rutile stannic oxide (space group P42/mnm, no. 136), Ag(Sn) defect, charge -1, spin 1, about D2h symmetry, nucleus: Sn with 6 O at 2.02 to 2.08 Å, 3.72 Å from the atom with the most spin, mean of 4 alike by HSE06 hybrid DFT => net spin on the atom (in its Voronoi cell) 0.002 electrons, net p spin on the atom (in its PAW sphere) 0.001 electrons, net d spin on the atom (in its PAW sphere) 0.002 electrons, net f spin on the atom (in its PAW sphere) 0.001 electrons
sapphire (aluminium oxide), Y(Al)–V(O) complex, charge +1, spin 1/2, about C1 symmetry, nucleus: Y with 9 O at 2.07 to 3.04 Å, part of the defect, 3.06 Å from the atom with the most spin by PBEsol on HSE06 geometries => net spin on the atom (in its Voronoi cell) 0.230 electrons
monoclinic hafnium dioxide, C(O)–Mg(Hf) complex, charge +1, spin 1/2, on the O site with 3 Hf at a mean 2.08 Å, about C1 symmetry, nucleus: C with 2 O at 1.41 to 1.43 Å, 1 Mg at 2.16 Å and 2 Hf at 2.40 to 2.66 Å, part of the defect and with the most spin by r²SCAN on HSE06 geometries => net spin on the atom (in its Voronoi cell) 0.594 electrons
4H-SiC (space group P63mc), Hg on Si's site, 4H polytype, charge +1, spin 3/2, on the hexagonal site of Si, about C3v symmetry, nucleus: Si with 4 C at 1.88 to 1.89 Å, 3.36 Å from the atom with the most spin, mean of 3 alike by DD-PBE0 on HSE06 geometries => net spin on the atom (in its Voronoi cell) -0.001 electrons
monoclinic zirconium oxide (space group P21/c, no. 14), C(O)–N(O) complex, charge 0, spin 1/2, on the O site with 4 Zr at a mean 2.21 Å and the O site with 3 Zr at a mean 2.09 Å, about C1 symmetry, nucleus: Zr with 6 O at 2.07 to 2.31 Å and 1 C at 2.41 Å, 3.69 Å from the atom with the most spin by HSE06 hybrid DFT (remark: this charge is never the stable one) => net spin on the atom (in its Voronoi cell) 0.065 electrons, net s spin on the atom (in its PAW sphere) 0.006 electrons, net p spin on the atom (in its PAW sphere) 0.002 electrons, net d spin on the atom (in its PAW sphere) 0.041 electrons, net f spin on the atom (in its PAW sphere) 0.001 electrons
Si (elemental silicon), Bi(Si)–N(i) complex, charge +1, spin 1/2, about Cs symmetry, nucleus: Si with 3 Si at 2.34 Å and 1 Bi at 2.71 Å, 6.0 Å from the atom with the most spin by r²SCAN on HSE06 geometries (remark: sensitive to the k-mesh) => net spin on the atom (in its Voronoi cell) 0.175 electrons
beta-trisilicon tetranitride (space group P63/m, no. 176), Os(Si) defect, charge +2, spin 1, about Cs symmetry, nucleus: Si with 4 N at 1.71 to 1.79 Å, 3.1 Å from the atom with the most spin, mean of 2 alike by HSE06 hybrid DFT (remark: the ground state is unsure) => net spin on the atom (in its Voronoi cell) 0.010 electrons, net s spin on the atom (in its PAW sphere) 0.001 electrons, net p spin on the atom (in its PAW sphere) 0.002 electrons, net d spin on the atom (in its PAW sphere) 0.004 electrons
zinc-blende InP (space group F-43m), Si on In's site next to a vacancy of In, charge -1, spin 1/2, about C1 symmetry, nucleus: P with 3 In at 2.51 to 2.53 Å, 3.95 Å from the atom with the most spin by r²SCAN on HSE06 geometries => net spin on the atom (in its Voronoi cell) 0.035 electrons
GaP (gallium(III) phosphide), Cd(Ga)–V(P) complex, charge +1, spin 1/2, about Cs symmetry, nucleus: P with 4 Ga at 2.36 Å, 5.79 Å from the atom with the most spin, mean of 2 alike by HSE06 hybrid DFT (remark: this charge is never the stable one) => net spin on the atom (in its Voronoi cell) 0.004 electrons, net s spin on the atom (in its PAW sphere) 0.001 electrons, net p spin on the atom (in its PAW sphere) 0.002 electrons
AlN (aluminium nitride), Mg(Al)–Zr(Al) complex, charge -1, spin 1/2, about Cs symmetry, nucleus: Zr with 5 N at 1.99 to 2.73 Å, part of the defect and with the most spin by r²SCAN on HSE06 geometries => net spin on the atom (in its Voronoi cell) 0.609 electrons
Si2N2O (disilicon dinitride oxide) (space group Cmc21, no. 36), Sc(Si) defect, charge +1, spin 1, about C1 symmetry, nucleus: Sc with 1 O at 1.85 Å and 4 N at 1.97 to 2.87 Å, part of the defect, 2.17 Å from the atom with the most spin by r²SCAN on HSE06 geometries => net spin on the atom (in its Voronoi cell) -0.015 electrons
cubic boron nitride, C(B)–C(B) complex, charge +1, spin 1/2, about Cs symmetry, nucleus: N with 1 C at 1.42 Å and 2 B at 1.53 Å, 2.09 Å from the atom with the most spin by r²SCAN on HSE06 geometries => net spin on the atom (in its Voronoi cell) 0.149 electrons
HfSiO4 (hafnium orthosilicate) (space group I41/amd, no. 141), La(Hf)–Y(Hf) complex, charge 0, spin 1, about C1 symmetry, nucleus: Si with 4 O at 1.60 to 1.62 Å, 6.25 Å from the atom with the most spin by DD-PBE0 on HSE06 geometries (remark: the defect's images may have set the spin's place) => net spin on the atom (in its Voronoi cell) -0.020 electrons
cubic yttrium(III) oxide, Ca(Y)–F(O) complex, charge -1, spin 1/2, on the Y site with 6 O at a mean 2.28 Å, about C1 symmetry, nucleus: Y with 5 O at 2.22 to 2.33 Å and 1 F at 2.42 Å, 4.0 Å from the atom with the most spin by PBEsol on HSE06 geometries => net spin on the atom (in its Voronoi cell) 0.122 electrons
HfZrO4 (hafnium zirconate) (space group Pc, no. 7), W(Hf)–V(O) complex, polar orthorhombic phase, Hf and Zr in alternate (001) planes, charge +3, spin 1/2, on the O site with 2 Hf and 2 Zr at a mean 2.19 Å, about C1 symmetry, nucleus: Zr with 7 O at 2.03 to 2.32 Å, 3.4 Å from the atom with the most spin by HSE06 hybrid DFT => net spin on the atom (in its Voronoi cell) 0.009 electrons, net s spin on the atom (in its PAW sphere) 0.004 electrons, net p spin on the atom (in its PAW sphere) 0.001 electrons, net d spin on the atom (in its PAW sphere) 0.006 electrons
monoclinic gallia, F(O)–Li(Ga) complex, charge 0, spin 1/2, on the Ga site with 4 O at a mean 1.84 Å and the O site with 3 Ga at a mean 1.91 Å, about C1 symmetry, nucleus: Ga with 4 O at 1.82 to 1.89 Å, 1.89 Å from the atom with the most spin by r²SCAN on HSE06 geometries => net spin on the atom (in its Voronoi cell) -0.007 electrons